Relaxed structures from a DFT study of an Al vacancy near the interface of Si3N4 on the polar faces of Al0.25Ga0.75N

They can include metastable forms and reference structures, such as a clean host or a free molecule. Learned potentials proposed many of the starting structures, and made any amorphous part.

A periodic cell (Al19Ga55H21N146Si50, charge -3), relaxed in r2SCAN:
291
Lattice="11.4786 0 0 -0.4415 11.4701 0 -0.3003 -0.2072 23.7841" pbc="T T T"
H 7.367 10.333 0.011
N 9.956 1.147 0.33
N 0.039 6.688 0.524
N 9.172 4.422 0.673
N 6.977 2.007 0.802
N 3.852 2.748 0.823
N 6.098 5.042 0.768
N 2.159 8.864 0.805
N 10.572 9.693 0.79
N 4.361 11.073 0.756
N 0.783 3.69 0.862
N 3.135 5.817 0.949
N 8.31 7.377 0.924
N 5.26 8.056 0.923
N 7.5 10.421 1.008
Ga 8.786 2.467 1.187
N 1.712 0.377 1.29
Ga 10.146 7.886 1.331
Al 9.299 11.033 1.284
Ga 6.58 0.288 1.417
Ga 3.438 0.922 1.41
Ga 5.686 3.203 1.419
Ga 2.546 4.103 1.446
Ga 10.957 4.877 1.403
Ga 1.803 7.033 1.367
Al 0.858 10.133 1.396
Ga 7.849 5.572 1.451
Al 4.778 6.286 1.461
Ga 7.002 8.652 1.544
Ga 3.902 9.348 1.498
N 8.788 2.532 3.23
N 9.243 10.948 3.216
Ga 1.637 0.501 3.284
N 10.953 4.887 3.321
N 10.095 7.856 3.295
N 0.836 9.992 3.31
N 6.548 0.21 3.374
N 3.568 0.998 3.373
N 5.672 3.347 3.376
N 2.611 4.084 3.405
N 7.831 5.557 3.376
N 4.844 6.35 3.385
N 1.749 7.111 3.377
N 3.901 9.336 3.425
N 6.958 8.627 3.457
Ga 10.076 1.253 3.916
N 0.393 1.768 3.886
Ga 7.008 2.027 3.918
Ga 0.83 3.587 3.939
Ga 9.215 4.285 3.947
Al 3.059 5.84 3.926
Ga 10.556 9.67 3.939
Ga 3.903 2.764 4.004
Al 6.099 5.071 3.983
Ga -0.029 6.635 3.992
Ga 8.34 7.351 3.975
Al 5.224 8.101 4.015
Al 2.134 8.868 4.007
Ga 7.481 10.451 3.963
Ga 4.342 11.171 4.043
N 10.027 1.216 5.912
N 6.99 1.971 5.908
N 0.809 3.639 5.943
N 9.262 4.308 5.911
N 6.12 5.057 5.874
N 3.021 5.859 5.862
N 8.345 7.368 5.921
N 5.205 8.141 5.901
N 2.185 8.841 5.913
N 10.541 9.662 5.899
N 7.435 10.455 5.928
N 1.782 0.401 5.998
Ga 0.445 1.709 6.037
N 3.908 2.767 5.955
N -0.026 6.583 5.956
N 4.402 11.131 6.001
Al 6.566 0.221 6.525
Ga 8.769 2.505 6.524
Ga 5.676 3.265 6.533
Ga 2.58 4.062 6.536
Al 10.995 4.818 6.532
Ga 7.89 5.564 6.496
Ga 4.785 6.333 6.517
Al 1.734 7.101 6.493
Ga 10.125 7.893 6.533
Ga 6.988 8.655 6.499
Al 3.901 9.379 6.522
Ga 0.856 10.167 6.547
Ga 3.458 0.963 6.568
Ga 9.224 10.928 6.556
N 6.557 0.22 8.443
N 10.992 4.81 8.435
N 7.836 5.564 8.442
N 1.738 7.097 8.393
N 3.935 9.334 8.425
N 8.761 2.515 8.475
N 5.647 3.295 8.506
N 2.632 4.018 8.507
N 4.839 6.325 8.488
N 10.113 7.918 8.486
N 6.955 8.631 8.455
N 9.223 10.915 8.515
N 3.465 1.015 8.567
N 0.432 1.708 8.593
N 0.857 10.175 8.56
Ga 9.21 4.317 9.028
Al 6.119 5.041 9.046
Ga -0.031 6.61 9.026
Ga 8.326 7.368 9.011
Al 5.233 8.098 9.027
Al 1.721 0.476 9.116
Ga 10.135 1.254 9.076
Ga 6.994 2.004 9.092
Al 3.913 2.765 9.106
Ga 0.844 3.491 9.088
Ga 3.029 5.817 9.091
Ga 2.162 8.862 9.114
Ga 7.447 10.415 9.079
Ga 4.325 11.143 9.058
Ga 10.575 9.702 9.19
N 6.139 5.012 10.946
N 8.353 7.387 10.929
N 5.221 8.091 10.922
N 3.917 2.779 11.021
N 9.2 4.318 10.961
N 2.974 5.851 11.047
N -0.01 6.653 10.958
N 7.443 10.408 11.049
N 4.28 11.047 11.013
N 1.723 0.456 11.116
N 10.066 1.298 11.058
N 7.043 1.981 11.076
N 0.829 3.517 11.137
N 2.194 8.806 11.095
N 10.569 9.762 11.226
Ga 10.979 4.869 11.515
Ga 6.483 0.162 11.586
Al 0.364 1.718 11.606
Al 8.795 2.577 11.573
Ga 5.686 3.242 11.635
Ga 7.872 5.625 11.575
Ga 4.79 6.276 11.551
Ga 10.108 7.911 11.601
Ga 6.992 8.601 11.562
Al 3.938 9.269 11.607
Ga 3.505 0.976 11.671
Al 1.676 7.076 11.677
Ga 9.142 11.036 11.742
Ga 2.598 4.066 11.775
Ga 0.957 10.129 11.856
H 0.24 1.538 13.198
H 3.923 1.182 13.312
N 6.084 -0.049 13.41
N 8.93 2.947 13.386
N 10.788 5.202 13.451
N 8.072 5.771 13.498
N 5 6.108 13.455
N 9.99 7.817 13.498
N 6.975 8.276 13.451
N 1.391 7.151 13.552
N 4.056 8.688 13.561
N 5.57 3.157 13.715
N 2.945 4.272 13.657
N 9.002 0 13.812
N 1.579 9.833 13.823
H -0.022 4.533 13.864
Si 9.143 4.564 13.927
H 4.266 9.624 13.949
H 6.538 3.385 13.964
Si 8.393 7.413 14.002
Si 5.484 7.615 14.04
Si -0.218 6.838 14.113
Si 4.549 4.65 14.204
H 0.428 2.645 14.272
Si 2.38 8.344 14.316
Si 5.507 1.304 14.375
H 9.304 10.976 14.354
Si 6.936 11.188 14.486
Si 8.801 1.72 14.559
N 0.538 3.376 14.993
N 7.207 1.385 15.109
Si 2.16 3.887 15.112
Si 0.884 10.598 15.11
N 1.502 0.8 15.374
N 10.658 10.635 15.531
N 9.193 4.319 15.597
N 3.353 2.72 15.699
N 8.458 7.853 15.709
N 4.621 0.431 15.761
N 10.068 1.828 15.762
N 5.678 7.647 15.752
N 6.574 10.171 15.786
N 4.695 4.821 15.939
N -0.392 6.784 15.865
Si 10.603 3.446 16.017
N 2.796 8.039 16.005
Si -0.128 0.798 16.133
Si 2.999 1.163 16.147
H 9.047 5.114 16.205
N 1.937 5.242 16.238
Si 7.026 8.583 16.288
Si 9.798 7.577 16.747
Si 4.359 7.917 16.747
Si 4.519 3.329 16.829
N 1.277 10.02 16.752
Si 5.25 10.856 16.774
H 6.388 2.036 16.896
Si 3.429 5.38 17.049
Si 0.488 5.739 17.003
Si -0.376 10.196 17.155
N 4.234 9.561 17.387
N 11.063 4.196 17.457
Si 2.496 9.155 17.455
N 5.675 2.345 17.563
H 6.808 6.038 17.678
N 2.567 1.347 17.791
N 10.297 8.905 17.785
N -0.163 0.311 17.856
N 9.39 6.424 17.933
N 4.043 6.688 17.942
N 6.835 0.113 18.023
N 3.473 3.989 18.042
N 7.075 8.753 17.995
H 2.005 0.616 18.199
N 0.598 6.735 18.433
H 8.716 2.129 18.511
Si 7.918 5.982 18.642
Si 7.357 10.35 18.725
Si 2.65 2.725 18.802
Si 10.045 3.873 18.9
Si 5.896 1.272 19.006
N 9.627 2.196 18.955
N 8.338 4.416 19.181
Si 10.56 6.5 19.222
N 2.092 8.839 19.183
Si 10.346 0.681 19.293
N 8.966 10.656 19.331
Si 10.096 9.288 19.49
Si 6.486 8.11 19.562
Si 4.259 6.263 19.672
N 4.956 -0.065 19.796
N 1.28 3.016 19.828
Si 1.595 7.253 19.796
N 10.91 4.965 19.914
N 3.806 2.296 19.969
N 5.413 4.896 19.993
N 2.558 5.85 20.12
N 7.491 6.853 20.09
N 4.877 7.907 20.111
N 6.612 9.735 20.145
N 6.388 2.476 20.215
N 9.889 7.762 20.157
Si 7.103 4.041 20.298
N 2.122 0.319 20.369
N -0.044 9.887 20.438
Si 1.702 10.062 20.432
Si 1.09 4.63 20.491
Si 4.884 3.37 20.607
Si 4.763 9.728 20.645
Si 3.756 0.737 20.655
Si 1.096 1.592 20.939
H -0.406 10.714 20.941
N 10.963 0.925 20.986
Si 8.691 7.368 21.323
N 0.698 7.355 21.395
H 0.154 8.216 21.362
N 3.125 9.876 21.516
Si 7.241 10.104 21.737
N 8.301 0.296 21.83
N 7.343 4.322 22.026
N 8.194 8.757 22.137
H 7.497 0.829 22.18
N 0.749 4.806 22.175
N 9.541 6.032 22.203
N 5.516 10.13 22.229
N 4.068 0.941 22.325
N 4.503 3.649 22.255
Si 9.726 1.252 22.407
N 1.66 2.282 22.414
N 10.093 3.039 22.364
H 5.464 6.129 22.38
Si -0.162 6.231 22.519
Si 8.965 4.394 22.691
Si 5.762 4.745 22.808
Si 4.062 10.828 22.809
Si 3.408 2.418 22.904
Si 0.356 3.328 22.992
H 1.95 8.615 23.571
H 10.2 9.454 23.553
H 7.949 7.312 23.697
H 4.986 7.907 23.687

A periodic cell (Al19Ga55H21N146Si50, charge +2, net moment 1 μB), relaxed in r2SCAN:
291
Lattice="11.4786 0 0 -0.4415 11.4701 0 -0.3003 -0.2072 23.7841" pbc="T T T"
H 7.714 10.394 0.059
N 0.036 6.686 0.53
N 9.146 4.475 0.671
N 6.94 2.029 0.759
N 3.768 2.73 0.822
N 0.731 3.657 0.818
N 6.061 5.057 0.765
N 2.122 8.951 0.829
N 4.231 11.145 0.782
N 3.112 5.856 0.926
N 8.29 7.435 0.907
N 5.267 8.117 0.909
N 10.551 9.674 0.856
N 7.63 10.559 1.055
N 1.357 0.485 1.233
Ga 10.137 7.836 1.345
Ga 6.549 0.303 1.409
Ga 8.483 2.796 1.397
Ga 5.595 3.231 1.397
Ga 2.502 4.15 1.402
Ga 10.959 4.896 1.386
Ga 7.791 5.661 1.438
Ga 1.786 7.068 1.363
Ga 3.256 0.987 1.51
Al 4.758 6.323 1.451
Ga 7.009 8.726 1.54
Ga 3.898 9.373 1.501
Al 0.797 10.104 1.476
Al 9.414 10.904 1.645
N 0.224 0.898 1.869
N 0.368 1.52 3.21
N 8.783 2.506 3.277
N 5.645 3.308 3.349
N 10.948 4.816 3.302
N 10.101 7.815 3.304
N 6.53 0.192 3.355
N 3.474 0.935 3.415
N 2.57 4.039 3.362
N 7.814 5.542 3.354
N 4.819 6.325 3.367
N 1.73 7.089 3.361
N 6.942 8.615 3.442
N 3.893 9.312 3.421
N 0.865 10.016 3.361
N 9.219 10.874 3.447
Ga 0.805 3.474 3.853
Al 3.035 5.807 3.916
Ga 1.736 0.337 4.039
Ga 10.076 1.21 4.016
Ga 6.954 1.991 3.972
Ga 3.881 2.753 4.002
Ga 9.201 4.307 3.982
Al 6.074 5.05 3.976
Ga -0.028 6.573 4.002
Ga 8.322 7.338 3.991
Al 5.213 8.066 4.018
Al 2.153 8.807 4.023
Ga 10.573 9.574 4.044
Ga 7.415 10.406 4.046
Ga 4.35 11.125 4.045
N 0.76 3.482 5.839
N 2.99 5.814 5.838
N 10.091 1.215 5.929
N 6.976 1.936 5.915
N 3.887 2.727 5.931
N 9.239 4.281 5.908
N 6.1 5.023 5.854
N -0.032 6.524 5.943
N 8.33 7.343 5.917
N 5.189 8.109 5.893
N 2.167 8.821 5.914
N 1.694 0.418 5.952
N 10.547 9.611 5.955
N 7.404 10.435 5.97
N 4.367 11.111 5.989
Ga 8.747 2.487 6.543
Ga 2.549 4.022 6.51
Al 10.987 4.76 6.508
Ga 7.86 5.542 6.513
Ga 4.763 6.298 6.524
Al 1.72 7.062 6.506
Ga 6.966 8.614 6.537
Al 3.895 9.342 6.542
Al 6.535 0.193 6.571
Ga 3.463 0.946 6.599
Ga 0.385 1.716 6.591
Ga 5.656 3.249 6.551
Ga 10.109 7.825 6.571
Ga 0.842 10.097 6.618
Ga 9.205 10.887 6.578
N 10.996 4.757 8.403
N 7.823 5.533 8.438
N 1.723 7.07 8.387
N 3.921 9.309 8.423
N 6.527 0.198 8.458
N 3.42 0.982 8.545
N 0.416 1.677 8.544
N 8.749 2.482 8.469
N 5.622 3.267 8.497
N 2.599 3.981 8.47
N 4.822 6.295 8.476
N 10.104 7.877 8.497
N 6.942 8.601 8.466
N 9.21 10.892 8.515
N 0.85 10.165 8.565
Ga 9.2 4.295 9.034
Ga -0.038 6.569 9.04
Ga 8.311 7.335 9.039
Al 5.218 8.068 9.045
Ga 10.082 1.215 9.129
Ga 6.97 1.982 9.112
Al 3.89 2.741 9.115
Ga 0.838 3.495 9.149
Al 6.102 5.015 9.06
Ga 3.017 5.787 9.094
Ga 2.159 8.824 9.136
Ga 7.422 10.387 9.102
Ga 4.302 11.111 9.09
Al 1.717 0.434 9.2
Ga 10.555 9.665 9.216
N 6.126 4.986 10.947
N 8.342 7.365 10.94
N 5.209 8.071 10.925
N 3.895 2.752 11.012
N 9.192 4.301 10.951
N 2.964 5.818 11.037
N -0.017 6.618 10.959
N 4.252 11.031 11.021
N 1.685 0.443 11.124
N 10.064 1.28 11.065
N 7.03 1.965 11.073
N 0.814 3.478 11.139
N 2.182 8.778 11.091
N 7.426 10.393 11.053
N 10.556 9.735 11.223
Ga 10.962 4.846 11.536
Ga 6.46 0.148 11.593
Al 8.778 2.568 11.577
Ga 5.664 3.219 11.639
Ga 7.855 5.604 11.59
Ga 4.781 6.258 11.557
Ga 10.1 7.88 11.614
Ga 6.981 8.581 11.573
Al 3.927 9.248 11.623
Ga 3.479 0.957 11.726
Al 0.343 1.696 11.672
Al 1.671 7.044 11.685
Ga 2.597 4.043 11.792
Ga 9.124 11.008 11.763
Ga 0.946 10.092 11.867
H 3.776 1.14 13.308
H 0.196 1.536 13.253
N 6.077 -0.023 13.418
N 8.921 2.945 13.379
N 5.006 6.102 13.45
N 10.79 5.178 13.463
N 8.069 5.763 13.504
N 10 7.798 13.509
N 6.984 8.277 13.461
N 1.399 7.125 13.56
N 4.067 8.672 13.565
N 5.563 3.141 13.723
N 2.932 4.277 13.667
N 9.004 -0.012 13.787
N 1.612 9.807 13.791
H 6.535 3.392 13.944
H -0.021 4.515 13.88
Si 9.135 4.556 13.938
Si 8.398 7.405 14.009
Si 5.495 7.605 14.045
H 4.265 9.61 13.954
Si -0.209 6.815 14.121
Si 4.544 4.654 14.205
H 0.425 2.679 14.298
Si 2.396 8.318 14.312
H 9.31 10.965 14.33
Si 5.58 1.33 14.419
Si 8.808 1.712 14.54
Si 6.943 11.171 14.475
N 7.237 1.376 15.124
N 0.544 3.372 15.053
Si 2.168 3.895 15.136
Si 0.941 10.6 15.065
N 1.563 0.807 15.307
N 10.703 10.649 15.442
N 9.184 4.316 15.61
N 10.067 1.823 15.738
N 3.381 2.753 15.715
N 8.467 7.849 15.719
N 4.656 0.467 15.765
N 5.69 7.651 15.76
N 6.592 10.178 15.794
N 4.708 4.86 15.934
N -0.389 6.755 15.88
Si -0.075 0.826 15.995
Si 10.579 3.437 16.038
N 2.805 8.039 16.015
Si 3.036 1.186 16.122
H 9.017 5.113 16.208
N 1.94 5.232 16.285
Si 7.036 8.587 16.288
Si 9.812 7.58 16.741
Si 4.376 7.94 16.75
N 1.292 10.049 16.731
Si 4.562 3.367 16.824
Si 5.268 10.875 16.767
H 6.441 2.07 16.903
Si 0.491 5.736 17.024
Si 3.454 5.411 17.055
Si -0.371 10.215 17.068
Si 2.509 9.176 17.435
N 4.243 9.588 17.381
N 11.017 4.129 17.52
N 5.726 2.391 17.564
N -0.151 0.374 17.725
H 6.809 6.067 17.715
N 2.587 1.372 17.764
N 10.32 8.937 17.758
N 6.859 0.145 18.022
N 9.41 6.448 17.958
N 4.064 6.718 17.961
N 7.088 8.774 18.007
N 3.539 4.027 18.058
H 2.08 0.618 18.199
N 0.607 6.74 18.452
Si 7.934 6.033 18.66
Si 7.375 10.374 18.702
Si 2.708 2.754 18.76
H 8.562 2.162 18.948
Si 5.91 1.311 18.995
Si 10.026 3.933 18.961
Si 10.424 0.637 19.119
N 8.341 4.457 19.219
Si 10.574 6.53 19.242
N 2.112 8.857 19.181
N 9.003 10.68 19.306
N 9.497 2.163 19.362
Si 10.14 9.308 19.462
Si 6.508 8.154 19.573
Si 4.271 6.315 19.679
N 5.013 -0.054 19.811
N 1.368 3.076 19.816
Si 1.61 7.284 19.794
N 3.863 2.293 19.931
N 5.415 4.935 20.039
N 10.928 4.996 19.954
N 2.574 5.886 20.141
N 7.507 6.897 20.123
N 4.905 7.96 20.136
N 6.42 2.518 20.234
N 9.91 7.804 20.169
N 6.663 9.788 20.165
N 2.185 0.33 20.33
Si 7.06 4.124 20.299
N -0.007 9.913 20.426
Si 1.741 10.077 20.415
Si 1.152 4.679 20.476
Si 3.807 0.749 20.636
Si 4.888 3.386 20.614
Si 4.804 9.77 20.661
N 11.087 0.972 20.751
Si 1.193 1.629 20.841
H -0.379 10.703 20.961
Si 8.706 7.438 21.331
Si 9.633 1.639 21.376
N 0.708 7.377 21.417
H 0.164 8.239 21.382
N 3.16 9.902 21.534
Si 7.276 10.175 21.741
N 8.435 0.443 21.885
N 7.3 4.385 22.04
N 0.756 4.809 22.171
N 9.534 6.07 22.223
N 8.242 8.843 22.176
N 4.072 0.973 22.318
H 7.673 0.973 22.327
N 10.018 3.048 22.304
N 4.467 3.669 22.264
N 5.566 10.226 22.276
N 1.641 2.256 22.391
H 5.398 6.186 22.404
Si -0.154 6.243 22.5
Si 8.907 4.461 22.669
Si 5.707 4.796 22.791
Si 4.055 10.868 22.809
Si 3.386 2.423 22.882
Si 0.363 3.326 22.938
H 1.891 8.708 23.591
H 10.097 9.477 23.624
H 7.942 7.375 23.679
H 4.988 7.956 23.671

A periodic cell (Al19Ga55H21N146Si50, charge +1, net moment 2 μB), relaxed in r2SCAN:
291
Lattice="11.4786 0 0 -0.4415 11.4701 0 -0.3003 -0.2072 23.7841" pbc="T T T"
H 7.332 10.253 0.028
N 0.756 0.779 0.17
N 0.021 6.678 0.537
N 9.159 4.388 0.674
N 1.615 0.282 0.811
N 6.946 1.974 0.783
N 3.803 2.731 0.817
N 0.746 3.644 0.803
N 6.072 5.029 0.777
N 2.098 8.887 0.842
N 4.266 11.078 0.765
N 3.096 5.799 0.944
N 8.268 7.361 0.921
N 5.21 8.04 0.914
N 10.479 9.716 0.876
N 7.43 10.398 1.024
Ga 10.099 7.824 1.348
Ga 6.525 0.27 1.443
Ga 8.666 2.497 1.36
Ga 5.663 3.207 1.418
Ga 10.943 4.83 1.417
Ga 1.771 7.007 1.386
Ga 3.462 0.967 1.477
Ga 2.49 4.099 1.456
Ga 7.824 5.554 1.463
Al 4.738 6.262 1.473
Ga 3.877 9.322 1.506
Al 0.749 9.984 1.508
Al 9.152 10.904 1.528
Ga 6.944 8.603 1.571
N 8.746 2.512 3.327
N 10.938 4.828 3.329
N 10.083 7.83 3.305
N 0.84 10.07 3.344
N 6.496 0.192 3.384
N 3.444 0.93 3.369
N 0.36 1.694 3.419
N 5.631 3.305 3.367
N 2.55 4.05 3.405
N 7.803 5.535 3.378
N 4.802 6.316 3.386
N 1.713 7.104 3.379
N 3.872 9.309 3.424
N 9.179 10.895 3.365
N 6.917 8.596 3.469
Ga 0.777 3.449 3.95
Al 3.015 5.808 3.94
Ga 1.631 0.461 4
Ga 10.118 1.247 3.974
Ga 6.96 1.999 3.981
Ga 3.859 2.759 4.002
Ga 9.19 4.285 3.991
Al 6.064 5.044 3.992
Ga -0.053 6.577 4.008
Ga 8.309 7.327 4
Al 5.189 8.058 4.036
Al 2.123 8.835 4.025
Ga 10.521 9.619 4.003
Ga 7.398 10.411 4.039
Ga 4.314 11.126 4.054
N 10.062 1.212 5.946
N 6.958 1.943 5.934
N 3.873 2.731 5.937
N 0.761 3.541 5.943
N 9.233 4.292 5.932
N 6.088 5.029 5.872
N 2.982 5.83 5.861
N 8.318 7.349 5.929
N 5.17 8.117 5.908
N 2.148 8.836 5.915
N 10.527 9.634 5.929
N 1.696 0.426 5.956
N -0.048 6.547 5.956
N 7.39 10.437 5.968
N 4.348 11.118 5.995
Ga 8.741 2.487 6.541
Ga 2.541 4.037 6.536
Al 10.973 4.786 6.541
Ga 7.855 5.545 6.519
Ga 4.753 6.305 6.534
Al 1.704 7.077 6.509
Ga 6.955 8.622 6.534
Al 3.876 9.353 6.545
Al 6.522 0.201 6.566
Ga 3.44 0.952 6.602
Ga 0.366 1.73 6.561
Ga 5.642 3.249 6.554
Ga 10.098 7.852 6.561
Ga 0.824 10.126 6.6
Ga 9.191 10.908 6.573
N 10.98 4.782 8.437
N 7.813 5.546 8.449
N 1.715 7.083 8.395
N 3.911 9.32 8.429
N 6.518 0.204 8.461
N 0.408 1.688 8.547
N 8.739 2.495 8.481
N 5.614 3.276 8.508
N 2.602 3.995 8.498
N 4.815 6.306 8.489
N 10.095 7.897 8.496
N 6.933 8.61 8.469
N 9.2 10.9 8.52
N 3.415 0.994 8.557
N 0.839 10.177 8.563
Ga 9.188 4.305 9.04
Ga -0.048 6.59 9.043
Ga 8.305 7.348 9.034
Al 5.211 8.08 9.044
Ga 10.079 1.228 9.119
Ga 6.965 1.99 9.108
Al 3.886 2.751 9.124
Ga 0.83 3.504 9.14
Al 6.095 5.025 9.062
Ga 3.01 5.801 9.1
Ga 2.147 8.839 9.132
Ga 7.416 10.396 9.096
Ga 4.294 11.123 9.088
Al 1.706 0.449 9.193
Ga 10.547 9.68 9.21
N 8.342 7.375 10.941
N 5.208 8.082 10.928
N 3.894 2.761 11.024
N 9.187 4.311 10.961
N 6.123 4.996 10.952
N 2.961 5.833 11.046
N -0.019 6.635 10.966
N 4.25 11.041 11.024
N 1.686 0.455 11.131
N 10.062 1.291 11.065
N 7.027 1.972 11.076
N 0.812 3.49 11.144
N 2.18 8.791 11.092
N 7.425 10.402 11.052
N 10.555 9.748 11.226
Ga 10.96 4.858 11.529
Ga 6.461 0.155 11.588
Al 8.776 2.575 11.575
Ga 5.665 3.229 11.638
Ga 7.854 5.615 11.589
Ga 4.779 6.269 11.556
Ga 10.099 7.893 11.613
Ga 6.981 8.591 11.57
Al 3.926 9.259 11.621
Ga 3.482 0.967 11.723
Al 0.339 1.709 11.667
Al 1.669 7.058 11.684
Ga 2.593 4.054 11.79
Ga 9.124 11.02 11.754
Ga 0.944 10.105 11.862
H 3.821 1.155 13.315
H 0.19 1.55 13.251
N 6.08 -0.028 13.414
N 8.923 2.951 13.379
N 10.793 5.186 13.462
N 8.073 5.771 13.506
N 5.008 6.11 13.45
N 10.005 7.805 13.509
N 6.99 8.285 13.461
N 1.403 7.134 13.563
N 4.072 8.679 13.565
N 5.569 3.15 13.722
N 2.938 4.283 13.668
N 9.008 -0.004 13.787
N 1.623 9.816 13.791
H 6.54 3.397 13.944
H -0.016 4.523 13.873
Si 9.14 4.562 13.935
H 4.271 9.618 13.95
Si 8.404 7.411 14.006
Si 5.5 7.612 14.042
Si -0.205 6.822 14.119
Si 4.551 4.661 14.201
H 0.43 2.688 14.29
Si 2.403 8.325 14.311
H 9.314 10.971 14.325
Si 5.57 1.329 14.403
Si 8.809 1.718 14.538
Si 6.947 11.178 14.47
N 0.551 3.377 15.05
N 7.234 1.381 15.114
Si 2.176 3.9 15.135
Si 0.952 10.608 15.064
N 1.573 0.815 15.305
N 10.713 10.655 15.44
N 9.19 4.322 15.608
N 10.072 1.829 15.736
N 3.389 2.756 15.713
N 8.477 7.856 15.716
N 4.66 0.465 15.762
N 5.7 7.656 15.757
N 6.6 10.182 15.789
N 4.718 4.864 15.93
N -0.378 6.762 15.878
Si -0.068 0.833 15.99
Si 10.586 3.444 16.033
N 2.815 8.045 16.014
Si 3.045 1.189 16.123
H 9.029 5.122 16.205
N 1.951 5.235 16.286
Si 7.046 8.592 16.282
Si 9.822 7.587 16.739
Si 4.386 7.944 16.748
N 1.306 10.057 16.729
Si 4.575 3.371 16.818
Si 5.278 10.879 16.762
H 6.446 2.066 16.885
Si 0.501 5.74 17.022
Si 3.466 5.415 17.053
Si -0.358 10.223 17.066
Si 2.519 9.179 17.433
N 4.255 9.593 17.38
N 11.027 4.14 17.511
N 5.738 2.39 17.553
N -0.135 0.381 17.72
H 6.825 6.072 17.709
N 2.605 1.376 17.765
N 10.334 8.944 17.755
N 6.879 0.149 18.012
N 9.421 6.454 17.954
N 4.077 6.722 17.957
N 7.106 8.779 17.998
N 3.556 4.031 18.054
H 2.104 0.621 18.205
N 0.62 6.747 18.449
Si 7.948 6.033 18.656
Si 7.397 10.379 18.692
Si 2.721 2.762 18.758
H 8.588 2.165 18.923
Si 5.937 1.316 18.986
Si 10.042 3.934 18.957
Si 10.442 0.649 19.114
N 8.356 4.458 19.213
Si 10.586 6.534 19.238
N 2.126 8.86 19.176
N 9.522 2.171 19.338
N 9.023 10.689 19.3
Si 10.157 9.313 19.462
Si 6.532 8.158 19.567
Si 4.289 6.322 19.675
N 5.032 -0.038 19.802
N 1.368 3.089 19.792
Si 1.621 7.289 19.797
N 3.86 2.308 19.945
N 10.94 5.002 19.946
N 5.434 4.944 20.027
N 2.591 5.895 20.136
N 7.525 6.898 20.117
N 4.927 7.968 20.123
N 6.43 2.526 20.218
N 9.925 7.808 20.165
N 6.688 9.794 20.152
N 2.205 0.335 20.329
Si 7.082 4.127 20.302
N 0.012 9.92 20.421
Si 1.761 10.082 20.41
Si 1.16 4.688 20.473
Si 3.827 0.757 20.64
Si 4.904 3.398 20.604
Si 4.831 9.778 20.645
N 11.114 0.978 20.741
Si 1.219 1.647 20.826
H -0.357 10.716 20.95
Si 8.725 7.433 21.333
Si 9.668 1.632 21.397
N 0.718 7.382 21.419
H 0.174 8.244 21.381
N 3.186 9.905 21.519
Si 7.316 10.181 21.726
N 8.456 0.443 21.869
N 7.324 4.373 22.04
N 0.768 4.824 22.164
N 9.541 6.063 22.221
N 8.266 8.844 22.163
N 4.088 0.967 22.325
N 10.055 3.054 22.28
N 4.5 3.673 22.256
N 5.593 10.228 22.25
H 7.713 0.964 22.353
N 1.693 2.305 22.352
H 5.439 6.171 22.416
Si -0.152 6.246 22.514
Si 8.927 4.44 22.695
Si 5.741 4.78 22.81
Si 4.085 10.857 22.796
Si 3.423 2.439 22.877
Si 0.388 3.339 22.929
H 1.857 8.646 23.604
H 10.07 9.503 23.638
H 7.911 7.287 23.693
H 4.942 7.872 23.677
